CoTa6C3S6 (space group C2/m) by r2SCAN => highest magnetic moment on any atom 1.79 μB, magnetisation μ0M 0.00 T, magnitude of the spin polarisation P at the Fermi energy 0.00 %, E(lowest non-FM order) − E(FM) -6 meV per magnetic atom
monoclinic BaCu8Mg2V6O26 (space group Pm, monoclinic) by r2SCAN+U => highest magnetic moment on any atom 0.66 μB, magnetisation μ0M 0.00 T, E(lowest non-FM order) − E(FM) -17 meV per magnetic atom
garnet-type Mn3Fe2Ge3O12 by r2SCAN+U => highest magnetic moment on any atom 4.41 μB, magnetisation μ0M 0.26 T, E(lowest non-FM order) − E(FM) -13 meV per magnetic atom
orthorhombic Cr2Mo3O12 (space group Pbcn) by r2SCAN+U => highest magnetic moment on any atom 2.36 μB, magnetisation μ0M 0.00 T, E(lowest non-FM order) − E(FM) -9 meV per magnetic atom
MnPt12In3 (space group P4/mmm) by r2SCAN (remark: the magnetic order is undecided) => highest magnetic moment on any atom 4.07 μB, magnetisation μ0M 0.21 T, magnitude of the spin polarisation P at the Fermi energy 12 %, E(lowest non-FM order) − E(FM) 0.0 meV per magnetic atom
orthorhombic Mn2CoSn3 (space group Cmmm, orthorhombic) by r2SCAN => highest magnetic moment on any atom 3.51 μB, magnetisation μ0M 0.82 T, magnitude of the spin polarisation P at the Fermi energy 12 %, E(lowest non-FM order) − E(FM) 15 meV per magnetic atom
NpBi3 (space group I4/mmm) by r2SCAN => highest magnetic moment on any atom 3.96 μB, magnetisation μ0M 0.00 T, magnitude of the spin polarisation P at the Fermi energy 0.00 %, E(lowest non-FM order) − E(FM) -22 meV per magnetic atom
monoclinic Li2Co3O6 (space group Cc, monoclinic) by r2SCAN+U+rVV10 => highest magnetic moment on any atom 1.00 μB, magnetisation μ0M 0.00 T, E(lowest non-FM order) − E(FM) -5 meV per magnetic atom
tetragonal Ce5Ga2Ge (space group I4/mcm, tetragonal) by r2SCAN (remark: the magnetic order is undecided) => highest magnetic moment on any atom 1.23 μB, magnetisation μ0M 0.39 T, magnitude of the spin polarisation P at the Fermi energy 43 %, E(lowest non-FM order) − E(FM) 1 meV per magnetic atom
Fe7Ge4 (space group Cmcm) by r2SCAN (remark: the magnetic order is undecided) => highest magnetic moment on any atom 2.80 μB, magnetisation μ0M 1.03 T, magnitude of the spin polarisation P at the Fermi energy 60 %, E(lowest non-FM order) − E(FM) -1 meV per magnetic atom
Nb2Cr2C3 (space group C2/m) by r2SCAN => highest magnetic moment on any atom 1.04 μB, magnetisation μ0M 0.00 T, magnitude of the spin polarisation P at the Fermi energy 0.00 %, E(lowest non-FM order) − E(FM) -41 meV per magnetic atom
Co2Ni4Cu (space group I4/mmm) by r2SCAN => highest magnetic moment on any atom 2.01 μB, magnetisation μ0M 0.99 T, magnitude of the spin polarisation P at the Fermi energy 62 %, E(lowest non-FM order) − E(FM) 5 meV per magnetic atom
Co2FeO4 (space group Imma) by r2SCAN => highest magnetic moment on any atom 3.85 μB, magnetisation μ0M 0.34 T, E(lowest non-FM order) − E(FM) -129 meV per magnetic atom; vs measured: Co2FeO4 (spinel, Fd-3m): saturation moment per atom 0.143 μB
Li3Sc2 (space group I4/mmm) by r2SCAN => highest magnetic moment on any atom 0.21 μB, magnetisation μ0M 0.00 T, magnitude of the spin polarisation P at the Fermi energy 0.00 %, E(lowest non-FM order) − E(FM) -4 meV per magnetic atom
tetragonal RbMnTe2 (space group I-4m2, tetragonal) by r2SCAN => highest magnetic moment on any atom 4.16 μB, magnetisation μ0M 0.33 T, magnitude of the spin polarisation P at the Fermi energy 100 %, E(lowest non-FM order) − E(FM) 31 meV per magnetic atom
ScCoGe (space group Pnma) by r2SCAN => highest magnetic moment on any atom 0.98 μB, magnetisation μ0M 0.00 T, magnitude of the spin polarisation P at the Fermi energy 0.00 %, E(lowest non-FM order) − E(FM) -38 meV per magnetic atom